DFT results

| crystal | space group | method | bulk elastic modulus [GPa] |
|---|---|---|---|
| Mg7ScRh2Ag6 | I4mm, tetragonal | PET-MAD-S 1.6 (machine-learned potential) | 78 |
| Fr2KI3 | P-3m1, trigonal | DFT-r2SCAN | 10 |
| W2CoNi2Si4 | Imm2, orthorhombic | DFT-r2SCAN | 200 |
| Ba2EuCu6Al3 | C2/m, monoclinic | PET-OMat-S (machine-learned potential) | 50 |
| Zr3C2 | Immm, orthorhombic | PET-OMat-S (machine-learned potential) | 154 |
| GaSnTe | R-3m, rhombohedral | rVV10 | 28 |
| MoRu3 | P6_3/mmc, hexagonal | DFT-PBEsol | 328 |
| Na3LiCu2As2 | Pm, monoclinic | DFT-PBEsol | 35 |
| Nb8Mo | I4/mmm, tetragonal | PET-MAD-S 1.6 (machine-learned potential) | 114 |
| CoAu3Cu2Sn6 | C2/m, monoclinic | DFT-PBEsol | 97 |
| Zr2AsN | P4/mmm, tetragonal | DFT-PBEsol | 166 |
| Ti5Ru4Al | P4/mmm | PET-MAD-S 1.6 (machine-learned potential) | 152 |
| CaPb2SnTe4 | P2/m, monoclinic | MACE-MPA-0 (machine-learned potential) | 37 |
| KAuSeS | I4/m, tetragonal | MACE-MPA-0 (machine-learned potential) | 19 |
| Sn3CuAg2 | R-3c | PET-MAD-S 1.6 (machine-learned potential) | 70 |
| MgCo2AsP | Fmm2, orthorhombic | DFT-PBEsol | 142 |